DFT results

According to DFT-PBEsol, a Fe2P2O7(010) slab (space group C2/m) (t_film = 4.0 Å) has a maximum local spin moment of 3.336 μ_B.
According to DFT-PBEsol, MnBiVO5 (space group P-1) has a maximum local spin moment of 3.976 μ_B.
According to vdW-DF2, Bi substituting for Zn in KZnB3O6 (space group P-1) (1 in 4) (remark: doubtful: differences from other cells or methods may come from unequal k-meshes, smearings or other settings) has a maximum local spin moment of 0.396 μ_B.
At the HISS level, a neutral La-on-K antisite in KLaFe2O6 (space group P4/mmm) (40-atom cell) shows a maximum local spin moment of 3.844 μ_B.
At the PBEsol+SOC level, PbFCl-type NdSF shows a maximum local spin moment of 2.835 μ_B and a maximum absolute m_orb over all atomic sites of 1.843 μ_B.
According to r2SCAN+SOC, SmLaN2 (space group P4/mmm) has a maximum local spin moment of 4.929 μ_B and a maximum absolute m_orb over all atomic sites of 0.645 μ_B.
At the DFT (r2SCAN) level, an OsK2RbO4(100) slab (space group I-4m2) (t_film = 12.7 Å) shows a maximum local spin moment of 0.451 μ_B.
At the HSE12 level, the (100) surface of Cs2IrCl4Br2 (space group I4/mmm) (7.4 Å film) shows a maximum local spin moment of 0.702 μ_B.